First-principles data

formula; space group; functional; energy relative to the composition-weighted average of RbCdBiBr6 and RbCdBiCl6 in their P312 forms [meV atom⁻¹]
RbCdBiBrCl5; P1; DFT (PBEsol); -0.169